Simulation summary

formula, case, theory, remark, transition level above valence band of amorphous InGa3Zn2O8 (+1/0) [eV], transition level below conduction band of amorphous InGa3Zn2O8 (+1/0) [eV], transition level above valence band of amorphous Al2O3 (+1/0) [eV], transition level below conduction band of amorphous Al2O3 (+1/0) [eV]
near-interfacial O_i defect in an a-Al2O3/a-InGa3Zn2O8 stack, "depth 0.8 Å in amorphous InGa3Zn2O8 measured from interface 1, bonds to 1 O and 1 Zn in the +1 charge state and to 1 Al, 1 Ga and 1 Zn in the -2 state", HSE, one site in one model; this method missed its lab check, 1.69, 1.17, 1.44, 4.00